{"formula": "Sr2Cu6As5", "sg": "I4/mmm", "case": "(101) surface, 8.2 Å film", "xc": "TASK", "remark": "doubtful: the cells may differ in a second way, such as a distortion that only some of them made, so their differences needn't come from the stated change", "work function φ [eV]": 4.17}
{"formula": "trigonal RhAuSn2", "sg": "P-3m1, no. 164", "case": "Ru_{Rh}, 1 in every 9 substituted", "xc": "HSE", "mean density of states in a window of roughly ±0.4 eV centred on E_F [states/eV per atom]": 0.391}
{"formula": "orthorhombic In2Ga3BAs6", "sg": "Pmm2, no. 25", "case": "neutral V_{As} (site 2 of 6), 24-atom supercell, referenced to the pure elements", "xc": "r2SCAN+SOC", "remark": "doubtful: it includes the strain energy of another functional's geometry", "formation energy [eV]": 2.54}
{"formula": "HfTi3Zr4O4", "sg": "P3m1", "xc": "r²SCAN", "mean density of states in a window of roughly ±0.4 eV centred on E_F [states/eV per atom]": 0.351, "G_VRH [GPa]": 103.5, "Hill Young's modulus E_H [GPa]": 260.2, "elastic tensor component C11 [GPa]": 321.5, "elastic tensor component C12 [GPa]": 89.59, "elastic tensor component C13 [GPa]": 116.7}
{"formula": "rhombohedral In4PAs3", "sg": "R-3m, no. 166", "case": "neutral V_{As} (site 2 of 2), 32-atom supercell, referenced to the pure elements", "xc": "GGA-PBEsol", "formation energy [eV]": 0.30}
{"formula": "GaB4AsP3Sb", "sg": "P1", "xc": "r²SCAN", "directional harmonic mean hole mass ⟨1/m_h*⟩⁻¹ [m0]": 0.299, "formation energy referenced to the I-4 phases of GaB4P4Sb and GaB4As4Sb [meV per atom]": 2.074}
{"formula": "BaSrAl4O8", "sg": "Imm2", "xc": "AM05", "computed largest E_g near the Fermi energy [eV]": 4.526, "computed energy separation between the highest filled and lowest empty states [eV]": 4.526}
{"formula": "B27-TiB", "case": "(110) surface plane, slab thickness = 8.1 Å", "xc": "MVS", "work function φ [eV]": 3.88}
{"formula": "Nb2IrAl3", "sg": "P63/mmc", "xc": "r2SCAN+SOC", "mean density of states in a window of roughly ±0.4 eV centred on E_F [states/eV per atom]": 0.507}
{"formula": "cubic Pd3PtCu4", "sg": "Im-3m, no. 229", "xc": "DFT-LDA", "remark": "doubtful: it includes the strain energy of another functional's geometry", "formation energy referenced to the Pm-3m phases of PdCu and PtCu [meV per atom]": -8.417}
{"formula": "delafossite AgAlO2", "sg": "R-3m", "case": "Ni substituting for Al, 25% Ni", "xc": "r²SCAN", "net μ_spin per cell [Bohr magnetons]": 1, "max. atomic spin moment m_s [Bohr magnetons]": 1.023}
{"formula": "cubic CdHfF6", "sg": "Fm-3m, no. 225", "case": "(001) surface plane, slab thickness = 8.4 Å", "xc": "HSE", "VBM depth below vacuum [eV]": 11.44}
{"formula": "tetragonal AgFe2GaTe4", "sg": "I-42m, no. 121", "case": "Cu_{Fe}, 1 in every 8 substituted", "xc": "r²SCAN", "remark": "doubtful: the moment doesn't fit the electron count, so bands are partly filled on this k-mesh", "net μ_spin per cell [Bohr magnetons]": 4.076, "max. atomic spin moment m_s [Bohr magnetons]": 3.406}
{"formula": "trigonal ZrNbAlC", "sg": "P-3m1, no. 164", "case": "Sn_{Al}, 1 in every 8 substituted", "xc": "rev-vdW-DF2", "remark": "doubtful: it includes the strain energy of another functional's geometry", "substitutional energy [eV]": -0.17}
{"formula": "tetragonal Cs3RbBa4As2Sb2", "sg": "I4mm, no. 107", "xc": "evGW0@r2SCAN", "computed band gap [eV]": 1.56}
{"formula": "BeCd3SeTe3", "sg": "Cm", "xc": "PET-OMAD-S (machine-learned potential)", "bulk modulus B [GPa]": 45}
{"formula": "hexagonal LaRhP", "sg": "P6_3/mmc, no. 194", "case": "(11-20) surface plane, slab thickness = 8.2 Å", "xc": "MS1", "computed band gap [eV]": 0.00, "measured": "bulk LaRhP (I41md): band gap = 0 eV (a metal, no gap)"}
{"formula": "monoclinic Cd2Zn2Hg2S3Se3", "sg": "Cm, no. 8", "xc": "Stillinger-Weber (force field)", "S-wave velocity of the polycrystalline material [km s⁻¹]": 2.143, "elastic Debye temperature θ_D [K]": 245.1}
{"formula": "rhombohedral Ti2RhC", "sg": "R-3m, no. 166", "case": "B_{C}, 1 in every 7 substituted", "xc": "r2SCAN+SOC", "mean density of states in a window of roughly ±0.4 eV centred on E_F [states/eV per atom]": 0.649}
{"formula": "rhombohedral Sc4Pd2Ag", "sg": "R-3m, no. 166", "case": "(0001) surface plane, slab thickness = 14.8 Å", "xc": "r2SCAN+rVV10", "surface energy per unit area [J/m²]": 1.23}
{"formula": "tetragonal AgCu9", "sg": "P4/mmm, no. 123", "case": "(101) surface plane, slab thickness = 10.2 Å", "xc": "r²SCAN", "mean density of states in a window of roughly ±0.2 eV centred on E_F [states/eV per atom]": 0.311}
{"formula": "tetragonal Ta3Ru4Al", "sg": "P4/mmm, no. 123", "xc": "r²SCAN", "heat of formation [eV per atom]": -0.55}
{"formula": "orthorhombic SrBi2S4", "sg": "Cmcm, no. 63", "case": "As_{S} (next to 4 Bi), x_As = 12.5%", "xc": "HSE", "computed largest E_g near the Fermi energy [eV]": 0.574, "computed energy separation between the highest filled and lowest empty states [eV]": 0.574, "net μ_spin per cell [Bohr magnetons]": 1}
{"formula": "BaSrSbI", "sg": "R3m", "xc": "DFT-LDA", "directional harmonic mean hole mass ⟨1/m_h*⟩⁻¹ [m0]": 0.475}